GaN, Ge_Ga–Li_Ga complex, total spin moment of 1 μB in the 0 charge state and 0 μB in the -1 charge state
functional: HISS
total mass-weighted distortion ΔQ (0/-1): 1.95 amu^½ Å
largest shift in atomic position between the relaxed 0 and -1 charge states: 0.26 angstrom

β-Si3N4 (space group P63/m), C_Si–Ti_Si complex, net magnetization 0 μB (q = 0), 1 μB (q = -1), metastable geometry for q = 0
functional: DD-r2SCAN
total mass-weighted distortion ΔQ (0/-1): 1.00 amu^½ Å
largest shift in atomic position between the relaxed 0 and -1 charge states: 0.08 angstrom

AlN, Pd_Al center, total spin moment of 1 μB in the +2 charge state and 2 μB in the +1 charge state
functional: r²SCAN
remark: one charge would lose its carrier to a band
total mass-weighted distortion ΔQ (+2/+1): 0.99 amu^½ Å
largest shift in atomic position between the relaxed +2 and +1 charge states: 0.11 angstrom

cubic In2O3, N_O–V_In complex, indium site having 6 oxygen neighbours, mean distance 2.19 Å, excess of spin-up over spin-down worth 1 μB at charge +1 and 2 μB at charge 0, charge +1 relaxed to a metastable form
functional: HISS
remark: one charge is never the lowest (negative U)
total mass-weighted distortion ΔQ (+1/0): 4.34 amu^½ Å
largest shift in atomic position between the relaxed +1 and 0 charge states: 0.58 angstrom

rutile SnO2 (space group P42/mnm), vacancy of Sn, net spin 0 μB at charge 0 and 1 μB at charge -1, in a metastable form at charge 0
functional: r²SCAN
remark: the same atoms are lower as another defect
total mass-weighted distortion ΔQ (0/-1): 6.24 amu^½ Å
largest shift in atomic position between the relaxed 0 and -1 charge states: 0.99 angstrom

rutile GeO2 (space group P42/mnm), Cd_Ge center, total spin moment of 2 μB in the 0 charge state and 1 μB in the -1 charge state
functional: r²SCAN
total mass-weighted distortion ΔQ (0/-1): 0.82 amu^½ Å
largest shift in atomic position between the relaxed 0 and -1 charge states: 0.06 angstrom

tetragonal SrTiO3, Cd_Ti center, total spin moment of 0 μB in the 0 charge state and 1 μB in the -1 charge state
functional: HSE06
remark: one charge is never the lowest (negative U); depends on the cell's size; may include a distortion of the host itself
total mass-weighted distortion ΔQ (0/-1): 4.08 amu^½ Å
largest shift in atomic position between the relaxed 0 and -1 charge states: 0.60 angstrom

ZnO, substitutional Tc on the Zn site, net spin 3 μB at charge +2 and 4 μB at charge +1, in a metastable form at charge +2
functional: HSE06
total mass-weighted distortion ΔQ (+2/+1): 2.71 amu^½ Å
largest shift in atomic position between the relaxed +2 and +1 charge states: 0.23 angstrom